{"compound": "B4 magnesium selenide", "system": "C substituting for Se (CSe), 1 in 24", "method": "GGA-PBEsol", "total spin magnetic moment of the cell [Bohr magnetons]": 2}
{"compound": "BaLaZnNbO6", "space_group": "P1", "system": "F substituting for O (site 3 of 6), 1 in 24", "method": "HSE06 hybrid DFT", "total spin magnetic moment of the cell [Bohr magnetons]": 1, "maximum atom-resolved spin moment [Bohr magnetons]": 0.508}
{"compound": "MgLu2TiO6", "space_group": "P2_1/c", "system": "Bi substituting for Ti (BiTi), 1 in 4", "method": "PBEsol+U", "total spin magnetic moment of the cell [Bohr magnetons]": 1, "maximum atom-resolved spin moment [Bohr magnetons]": 0.187}
{"compound": "Ba2AgO6I", "space_group": "R-3", "system": "Te substituting for I (TeI), 1 in 4", "method": "GGA-PBEsol", "remark": "doubtful", "total spin magnetic moment of the cell [Bohr magnetons]": 0.265, "maximum atom-resolved spin moment [Bohr magnetons]": 0.073}
{"compound": "Cs5AuO2Se", "space_group": "P4/mmm", "system": "neutral Se-on-Au antisite, 36-atom cell", "method": "GGA-PBEsol", "total spin magnetic moment of the cell [Bohr magnetons]": 1, "maximum atom-resolved spin moment [Bohr magnetons]": 0.174}
{"compound": "m-zirconium(IV) oxide", "system": "Cd substituting for Zr (CdZr), 1 in 8", "method": "mBEEF", "total spin magnetic moment of the cell [Bohr magnetons]": 2, "maximum atom-resolved spin moment [Bohr magnetons]": 0.491}
{"compound": "V2CrGaO6", "space_group": "R3", "system": "Ni substituting for vanadium (Ni_V) (site 1 of 2), 1 in 8", "method": "r2SCAN+rVV10", "total spin magnetic moment of the cell [Bohr magnetons]": 3, "maximum atom-resolved spin moment [Bohr magnetons]": 2.477}
{"compound": "ordered Ga0.875Al0.125P0.5As0.5", "space_group": "R3m", "system": "neutral As vacancy defect (VAs) (site 3 of 4), 48-atom cell", "method": "MS0", "remark": "doubtful", "total spin magnetic moment of the cell [Bohr magnetons]": 1}
{"compound": "palmierite-type strontium orthovanadate", "system": "Ir substituting for Sr (Ir_Sr) (10-fold site), 1 in 6", "method": "r2SCAN meta-GGA", "total spin magnetic moment of the cell [Bohr magnetons]": 3}
{"compound": "zinc-blende beryllium telluride", "system": "Rh substituting for Be (RhBe), 1 in 27", "method": "r2SCAN meta-GGA", "total spin magnetic moment of the cell [Bohr magnetons]": 3, "maximum atom-resolved spin moment [Bohr magnetons]": 1.482}
{"compound": "FrCuCl3", "space_group": "C2/c", "system": "neutral Fr vacancy, 30-atom cell", "method": "N12", "total spin magnetic moment of the cell [Bohr magnetons]": 5, "maximum atom-resolved spin moment [Bohr magnetons]": 0.410}
{"compound": "RbK2Cu3As2", "space_group": "R-3m", "system": "Sn substituting for As (SnAs), 1 in 8", "method": "r2SCAN meta-GGA", "total spin magnetic moment of the cell [Bohr magnetons]": 0.998, "maximum atom-resolved spin moment [Bohr magnetons]": 0.156}